Simulation summary

[HSE06] Fr3 Rb1 Te2 [P-4m2]: calculated minimum direct band gap = 2.22 eV, calculated E_gap with SO coupling = 2.07 eV, calculated direct gap E_g,dir with spin-orbit coupling included = 2.10 eV
[r2SCAN] Ir1 Ru1 V6 [Amm2]: σ_abs/V for a small spherical nanoparticle in water at λ = 400–700 nm = 9.0 μm²/μm³, σ_abs/V for a small spherical nanoparticle in water at λ = 700–1350 nm = 3.0 μm²/μm³
[r2SCAN+rVV10] Au3 Sb2 Sn2 [C2/m]: reflectivity (450 nm) = 69 %, reflectivity (550 nm) = 71 %, reflectivity (633 nm) = 69 %, reflectivity (650 nm) = 69 %
[r2SCAN+rVV10] Bi2 Mg1 S4 [Fd-3m]: ΔE_f = -0.7 eV per atom
[r2SCAN] C1 La5 O4 [I4/m]: mean atomic volume = 18 Å^3/atom
[HSE06] C8H12NNaO10 [P-1]: calculated minimum direct band gap = 3.84 eV, calculated E_gap with SO coupling = 3.75 eV
[r2SCAN] B4 Ni1 Rh4 Y2 [Fmmm]: per-atom electron population of the occupied B(2p) states = 2.5, B 2p-band center vs. E_F (occupied states) = -4.31 eV
[HSE06] Ir1 O6 Sr1 V1 [C2]: calculated energy gap = 1.9 eV
[r2SCAN+U] Ni4 O5 Zn1 [C2/m]: ratio of bulk modulus to shear modulus = 2.09, longitudinal speed of sound = 7.08 km/s, shear wave velocity = 3.82 km/s, Debye-averaged speed of sound = 4.27 km/s, Debye temperature T_D = 605 K, minimum lattice thermal conductivity = 1.9 W m⁻¹ K⁻¹
[HSE06] RbLiMnI4 [I-4]: maximum absolute site-projected moment within Mn spheres = 4.56 μ_B
[r2SCAN+rVV10] Br2 C1 Gd1 Y1 [P3m1]: electron mass m* in the basal (ab) plane = 0.33 m_0, electron effective mass along [001] = 2.6 m_0
[r2SCAN+U] Ba1 Cu3 F12 Na4 [Im-3]: η of the EFG at Cu = 0.20, modulus of the copper nuclear quadrupole coupling e²Qq/h = 76.6 MHz, highest pure quadrupole resonance frequency of copper = 38.5 MHz, EFG V_zz (F) = 8.45 ×10²¹ V/m², η of the EFG at F = 0.07
[r2SCAN] As1 P1 S2 Zr2 [Imm2]: modulus of the sulfur nuclear quadrupole coupling e²Qq/h = 2.19 MHz, highest pure quadrupole resonance frequency of sulfur = 1.15 MHz
[HSE06] AuGe13Si17P [Pm]: calculated E_gap with SO coupling = 0.00 eV
[r2SCAN+rVV10] C7H5AgN2 [P21/c]: ΔE_f = 0.0 eV per atom
[r2SCAN+rVV10] Au1 La1 Te2 [P-421m]: ΔE_f = -1.1 eV per atom
[r2SCAN+U] CrSnVO6 [P42nm]: ΔE_f = -2.1 eV per atom
[r2SCAN] As1 Cu1 F6 [Fm-3m]: C11 = 93.8 GPa, C12 = 38.7 GPa, C44 = 9.0 GPa
[r2SCAN shifted to the HSE06 gap] CuMgPt2O6 [Cmmm]: n (E ∥ a, λ = 589 nm) = 2.59, real part of the refractive index for E ∥ b at 589 nm = 2.72, refractive index n_c at 589 nm = 2.72
[r2SCAN+rVV10] Te [Cmmm] (remark: elastically unstable): C11 = 24.9 GPa, C12 = 21.4 GPa, C13 = 16.6 GPa, C22 = 79.0 GPa, C23 = 5.5 GPa, C33 = 125 GPa
[r2SCAN+U+rVV10] Cl6 Mn1 Pd1 Tl1 [P1]: Mn magnetic moment = 3.71 μ_B
[r2SCAN] Ge4 Ir1 La2 Ni3 [P-4m2]: bulk modulus = 128 GPa
[r2SCAN+rVV10] Co2 S3 Ta1 [P21/m]: total magnetic moment per atom = 0.0 μB per atom
[r2SCAN] Al1 Bi1 Pd2 Zr2 [I-42d]: bulk modulus = 120 GPa
[r2SCAN] Al2 La3 O9 Rh1 [P-3m1]: modulus of rigidity = 104 GPa, Young's modulus = 267 GPa, ν = 0.28, ρ = 7.03 g/cc, K = 207 GPa, universal anisotropy index A^U = 0.08
[r2SCAN+rVV10] C12H30N2O14 [P-1]: modulus of rigidity = 5.4 GPa, Young's modulus = 14.1 GPa, ν = 0.31, ρ = 1.51 g/cc, K = 12.0 GPa, universal anisotropy index A^U = 1.4
[HSE06] Al1 O6 W1 Y1 [P-31c]: calculated minimum direct band gap = 4.67 eV, calculated E_gap with SO coupling = 4.54 eV, calculated direct gap E_g,dir with spin-orbit coupling included = 4.55 eV
[r2SCAN] BaLa2MgO5 [Immm]: bulk modulus = 116 GPa
[r2SCAN] Sr3Ag4Ga2 [C2/m]: NN Ag–Ga separation = 2.66 Å, NN Sr–Ag separation = 3.25 Å
[r2SCAN] Ni2 S4 Sr1 [P21/m]: C46 = -5.6 GPa
[r2SCAN+rVV10] Al1 In1 P2 Se8 [P222]: ΔE_f = -0.3 eV per atom
[r2SCAN] LiPSe2 [Cc]: per-atom electron population of the occupied P(3p) states = 3.0, per-atom electron population of the occupied Se(4p) states = 4.5, occupied Se 4p band center relative to the valence band maximum = -2.64 eV